Computed values

Calculations on the etch step (*Si)2(*SiF)SiF + CF3(g) → (*Si)(*SiF)SiF(CF3) + *Si• (CF3• breaking the Si-Si back bond) on silicon (100) surface in the 2×1 reconstruction with one fluorine atom at each end of every dimer (1.18 nm² surface cell) with r²SCAN+rVV10 (remark: so low a frequency is only rough) yield a lower limit of the transition-state imaginary vibrational frequency of 162 1/cm.
Calculations on the etch step (*Ge)(*Si)(*SiH)Ge(OH) + H2O(g) + H2O(g) → (*Ge)(*SiH)Ge(OH)2 + *SiH + H2O(g) (H2O breaking the Ge-Si back bond, with a second H2O as the proton's relay) on hydrogen-passivated Si0.5Ge0.5(100)-2×1 surface with a single H bonded to every dimer atom (Ge site, starting neighbours O 1.81 Å, Si 2.40 Å, Si 2.48 Å, Ge 2.45 Å, the 2.40 Å bond breaks, 1.22 nm² surface cell) with r²SCAN+rVV10 (remark: one random arrangement of the alloy) yield a lower limit of the transition-state imaginary vibrational frequency of 1017 1/cm.
With r²SCAN+rVV10, we obtain for the reaction O-GaEt2* + H2O2 → O-GaEt(OEt)* + H2O (oxidant's insertion; following O-H* + GaEt3 → O-GaEt2* + C2H6; the grafted Ga is bonded to one O and one OH of the surface) on (101) surface of α-cristobalite SiO2 with 4.9 Q³ silanols per nm² (1.63 nm² supercell) (remark: the saddle covers only a later part of the step) a lower limit of the transition-state imaginary vibrational frequency of 673 1/cm.